VNb5N6 in P-62m by PBEsol => formation enthalpy -1.3 eV atom⁻¹
Cu2BaSrAs2 in P-3m1, No. 164 by r2SCAN => formation enthalpy -0.9 eV atom⁻¹
HfSTe in C2/m, No. 12 by rVV10 => formation enthalpy -1.2 eV atom⁻¹
Al4GaInN6 in Cm, No. 8 by PBEsol (remark: without LO-TO splitting) => highest phonon wavenumber at q = 0 (without LO–TO splitting) 762 cm⁻¹
Li2BaSiO4 in I-42m by PBEsol => εs 11
In2AuZr in P4/mmm, No. 123 by r2SCAN => a 4.405 Å, c-axis lattice parameter 4.240 Å, crystallographic density Dx 10.45 g/cm^3, mean distance to the closest neighbouring atom 3.057 Å
AlGaCuTi in Pmmm, No. 47 by LDA => DOS within ~0.2 eV of EF 0.419 states/eV per atom, average Fermi velocity 4.775 10⁵ m/s
Hf2Sc2O7 in C2/m, No. 12, same cell size and shape as In2Hf2O7 by TASK => calculated band gap 5.6 eV
PtCo4 in Immm, No. 71, same cell size and shape as Co4Ni by r2SCAN => total magnetic moment per atom 1.5 μB/atom
MoPt2-type CrNi2 in Immm by LDA => formation enthalpy -0.1 eV atom⁻¹
InAuSr in P-1, No. 2 by PBEsol => volume per atom 26 Å^3/atom
In3Ba2Ge in R-3m, No. 166 by PET-MAD-S 1.6 (machine-learned potential) => volume per atom 30 Å^3/atom
Mo2Ta5 in R-3m, No. 166 by r2SCAN (remark: without LO-TO splitting) => highest phonon wavenumber at q = 0 (without LO–TO splitting) 223 cm⁻¹
BaSbAs in P3m1, No. 156 by WC => DOS within ~0.2 eV of EF 0.194 states/eV per atom
Ca2IrRhN2 in Pmmm by r2SCAN => crystallographic density Dx 6.838 g/cm^3, mean distance to the closest neighbouring atom 2.093 Å, a 3.711 Å, cell length b 3.742 Å, c-axis lattice parameter 7.052 Å, average distance from the Ca site to its 4 nearest neighbors 2.565 Å
Pd2La2GeAs in P-6m2, No. 187 by rev-vdW-DF2 => volume per atom 23 Å^3/atom
AgScBaTe3 in Cmcm, No. 63 by r2SCAN => volume per atom 31 Å^3/atom
CuIn3As2Se2 in P-4m2 by PET-OMat-S (machine-learned potential) => average κL at 300 K 6.475 W/mK, κph(300 K) perpendicular to the c axis 6.965 W/mK, κL,c(300 K) 5.495 W/mK, Tr(κL)/3 at 300 K with zero isotopic mass variance 6.500 W/mK
MnNaSb in P4/nmm, No. 129 by HSE06 => a 4.756 Å, c-axis lattice parameter 7.208 Å, crystallographic density Dx 4.068 g/cm^3, mean distance to the closest neighbouring atom 2.938 Å, minimum distance from Mn to its nearest neighbors 2.832 Å, maximum distance from Mn to its first-shell neighbors 2.832 Å; vs lab value: a = 4.478, c = 7.557 Å (Cu2Sb type), density = 4.39 g/cm³ (Cu2Sb type, measured density)
Y3AlSb4 in R3m by SevenNet-0 (machine-learned potential) => shear modulus (VRH average) 6.11 GPa, Young's modulus E in the Hill approximation 17.40 GPa, elastic stiffness c11 44.81 GPa, elastic stiffness c12 28.92 GPa, elastic stiffness c13 34.62 GPa, elastic stiffness c33 65.71 GPa
Y2Ti3MnAl4C2 in Fmmm by PBEsol (remark: not the ground state) => calculated band gap 0.0 eV
Pt2SnSe6 in R-3, No. 148 by r2SCAN+D3(BJ) => a 6.483 Å, c-axis lattice parameter 17.27 Å, crystallographic density Dx 7.787 g/cm^3, mean distance to the closest neighbouring atom 2.533 Å, mean bond length at the Pt site for 6-fold coordination 2.515 Å
CdPtW in P4/nmm, No. 129, -3% biaxial strain parallel to (001) by r2SCAN => a 2.716 Å, c-axis lattice parameter 13.27 Å, crystallographic density Dx 16.67 g/cm^3, mean distance to the closest neighbouring atom 2.716 Å, minimum distance from Cd to its nearest neighbors 2.716 Å, maximum distance from Cd to its first-shell neighbors 3.294 Å
AuPt5 in P4/mmm, No. 123, at 15 GPa by r2SCAN => a 2.762 Å, c-axis lattice parameter 11.67 Å, crystallographic density Dx 21.87 g/cm^3, mean distance to the closest neighbouring atom 2.735 Å, minimum distance from Pt to its nearest neighbors 2.727 Å, maximum distance from Pt to its first-shell neighbors 2.809 Å